LDA predicts that monoclinic ordered HfTe0.5Se0.5 (space group No. 7) has an energy of mixing from HfSe and HfTe in the I41md structure of 60.85 meV/atom.